Computed values

[PET-MAD-S 1.6 (machine-learned potential)] LiMgZrAu (#216): lowest Γ-point phonon frequency excluding acoustic modes (imaginary reported as negative) = 123.1 cm^-1
[HSE06] Mg3ZnS3Te (#160), on the lattice of Cd3ZnS3Te: lowest Γ-point phonon frequency excluding acoustic modes (imaginary reported as negative) = 85.02 cm^-1
[HSEsol] L12 TiPd3 (#221): lowest Γ-point phonon frequency excluding acoustic modes (imaginary reported as negative) = 136.6 cm^-1
[PET-MAD-S 1.6 (machine-learned potential)] PdPbF6 (#166): lowest Γ-point phonon frequency excluding acoustic modes (imaginary reported as negative) = -88.37 cm^-1
[PBEsol] TiCo2Ge (#225), +2% biaxial strain in the (110) plane, other dimensions held: lowest Γ-point phonon frequency excluding acoustic modes (imaginary reported as negative) = 191.9 cm^-1
[PBEsol] Zr2WMo3N6 (#149): lowest Γ-point phonon frequency excluding acoustic modes (imaginary reported as negative) = 132.2 cm^-1
[PBEsol] Rh4TiAl5 (#123): lowest Γ-point phonon frequency excluding acoustic modes (imaginary reported as negative) = 77.71 cm^-1, phonon contribution to the basal-plane electrical resistivity at room temperature = 15.08 uOhm cm, c-axis resistivity due to electron-phonon scattering at room temperature = 17.83 uOhm cm, λ = 0.193, mean free path of electrons at room temperature = 17.32 nm
[PBEsol] In5N2As2Sb (#160): lowest Γ-point phonon frequency excluding acoustic modes (imaginary reported as negative) = 22.88 cm^-1
[r2SCAN] Ag2HgGeTe4 (#121): lowest Γ-point phonon frequency excluding acoustic modes (imaginary reported as negative) = 21.06 cm^-1
[r2SCAN] La2CN2O2 (#164): lowest Γ-point phonon frequency excluding acoustic modes (imaginary reported as negative) = 89.17 cm^-1, mean high-frequency relative permittivity = 3.958, directionally averaged long-wavelength refractive index = 1.990, double refraction (ne − no) = 0.282
[r2SCAN] Li2CdI4 (C2/m): lowest Γ-point phonon frequency excluding acoustic modes (imaginary reported as negative) = 34.25 cm^-1
[PBEsol] NaLa2TaO6 (P21/c), +0.75% shear strain between [010] and [100]: lowest Γ-point phonon frequency excluding acoustic modes (imaginary reported as negative) = 58.59 cm^-1
[PET-OMAD-S (machine-learned potential)] BaBi (#187): lowest Γ-point phonon frequency excluding acoustic modes (imaginary reported as negative) = 52.84 cm^-1
[r2SCAN] MgCd4S2Se3 (#160): lowest Γ-point phonon frequency excluding acoustic modes (imaginary reported as negative) = 25.46 cm^-1, mean high-frequency relative permittivity = 5.655, directionally averaged long-wavelength refractive index = 2.378
[PBEsol] Rb4ClBr3 (Pm-3m), -1.2% uniaxial strain along [110]: lowest Γ-point phonon frequency excluding acoustic modes (imaginary reported as negative) = 31.48 cm^-1
[PBEsol] LaNiAs (#194): lowest Γ-point phonon frequency excluding acoustic modes (imaginary reported as negative) = 65.28 cm^-1
[HSE06] Rh2AgIn (#123): lowest Γ-point phonon frequency excluding acoustic modes (imaginary reported as negative) = 137.4 cm^-1
[r2SCAN] Zn4SSe3 (#121): lowest Γ-point phonon frequency excluding acoustic modes (imaginary reported as negative) = 75.71 cm^-1, mean high-frequency relative permittivity = 6.158, directionally averaged long-wavelength refractive index = 2.482, double refraction (ne − no) = 0.001
[r2SCAN] MgCd3SeTe3 (#156), +1.5% uniaxial strain along [11-20], other dimensions held: lowest Γ-point phonon frequency excluding acoustic modes (imaginary reported as negative) = 25.36 cm^-1
[PBEsol] ZrMoIr6 (#123): lowest Γ-point phonon frequency excluding acoustic modes (imaginary reported as negative) = 116.6 cm^-1, phonon contribution to the basal-plane electrical resistivity at room temperature = 9.508 uOhm cm, c-axis resistivity due to electron-phonon scattering at room temperature = 9.348 uOhm cm, λ = 0.238, mean free path of electrons at room temperature = 15.62 nm
[PBEsol] TiPd2 (#139): lowest Γ-point phonon frequency excluding acoustic modes (imaginary reported as negative) = 142.5 cm^-1
[PBEsol] AgNiP (#187): lowest Γ-point phonon frequency excluding acoustic modes (imaginary reported as negative) = 125.6 cm^-1
[PBEsol+D3] zincblende MgSe, +2.25% biaxial strain in the (111) plane: lowest Γ-point phonon frequency excluding acoustic modes (imaginary reported as negative) = 273.5 cm^-1
[r2SCAN] SrAuSb (P-6m2), +1.6% uniaxial strain along [11-20]: lowest Γ-point phonon frequency excluding acoustic modes (imaginary reported as negative) = 34.22 cm^-1